| Crystal | Space group | Case | Functional | Remark | Result |
|---|---|---|---|---|---|
| ordered W₀.₅Mo₀.₅B₂ | P3̄m1 | +2.4% isotropic strain within the (0001) plane | MACE-MPA-0 (machine-learned potential) | - | energy relative to the unstrained structure 20.47 meV atom⁻¹; average in-plane stress (tensile positive) 14.24 GPa |
| ZrV₅CN₅ | P3m1 | -1% isotropic strain within the (0001) plane | GFN1-xTB (tight binding) | doubtful: it relaxed to a cell whose proportions differ from the given one's by over 8% | energy relative to the unstrained structure 1.214 meV atom⁻¹; average in-plane stress (tensile positive) -4.436 GPa |
| beta-zirconium nitride iodide | - | -1% isotropic strain within the (0001) plane | MACE-MPA-0+D3(BJ) (machine-learned potential) | - | energy relative to the unstrained structure 2.939 meV atom⁻¹; average in-plane stress (tensile positive) -2.307 GPa |
| In₂Ga₂PAs₂Sb | Pmm2 | +0.8% [001] uniaxial strain | DFT (PBEsol) | - | energy relative to the unstrained structure 0.280 meV atom⁻¹; axial stress under uniaxial loading (tensile positive) 0.460 GPa |
| ordered Cd₀.₇₅Zn₀.₂₅Se | Pm | +1.6% [100] uniaxial strain | PET-OMAD-S (machine-learned potential) | - | energy relative to the unstrained structure 1.475 meV atom⁻¹; axial stress under uniaxial loading (tensile positive) 1.127 GPa |
| In2GaAs3 | I-4m2 | +3% biaxial strain in the (001) plane | DFT (PBE) | - | energy relative to the unstrained structure 11.06 meV atom⁻¹; average in-plane stress (tensile positive) 2.099 GPa |
| Pt₁₀Zn₃Sn₃ | Amm2 | +2.4% biaxial (100) strain at constant perpendicular cell length | SevenNet-0 (machine-learned potential) | - | energy relative to the unstrained structure 17.13 meV atom⁻¹; average in-plane stress (tensile positive) 6.295 GPa |
| Hf₃Co₂Si₃ | Cmcm | +2% isotropic strain within the (001) plane | DFT (PBE) | doubtful | energy relative to the unstrained structure 12.71 meV atom⁻¹ |
| BaSrTi2O6 | P4/mmm | +2.4% uniaxial strain along [100], other dimensions held | rigid-ion Morse (force field) | - | energy relative to the unstrained structure 6.608 meV atom⁻¹; axial stress under uniaxial loading (tensile positive) 6.899 GPa |
| anatase-type SnO2 | I41/amd | -4.5% biaxial strain in the (100) plane, other dimensions held | DFT (PBEsol) | - | energy relative to the unstrained structure 72.83 meV atom⁻¹; average in-plane stress (tensile positive) -20.43 GPa |
| α-cristobalite silicon(IV) oxide | P4₃2₁2 | sheared by +2.25% between the [001] and [100] axes | Vashishta (force field) | - | energy relative to the unstrained structure 0.667 meV atom⁻¹; shear stress τ 0.698 GPa |
| SnTi2O6 | C2 | +1.5% biaxial strain in the (001) plane, other dimensions held | rigid-ion Morse (force field) | doubtful: this method may have relaxed the cell to another structure than the given one | energy relative to the unstrained structure 4.888 meV atom⁻¹; average in-plane stress (tensile positive) 2.465 GPa |
| ordered Sc₀.₅In₀.₅N | R3̄m | +3% isotropic strain within the (112̄0) plane | PET-OMat-S (machine-learned potential) | - | energy relative to the unstrained structure 24.23 meV atom⁻¹; average in-plane stress (tensile positive) 10.22 GPa |
| GaAlAsSb | P3m1 | -0.5% [11̄00] uniaxial strain | DFT (PBE) | - | energy relative to the unstrained structure 0.104 meV atom⁻¹; axial stress under uniaxial loading (tensile positive) -0.328 GPa |
| Co₂HfSi₂ | I4/mmm | -2.4% isotropic strain within the (001) plane | DFT (PBEsol) | doubtful | energy relative to the unstrained structure 18.59 meV atom⁻¹ |
| TaNbO₅ | Cm | sheared by +4.5% between the [100] and [010] axes | DFT (PBEsol) | - | energy relative to the unstrained structure 1.651 meV atom⁻¹; shear stress τ 0.845 GPa |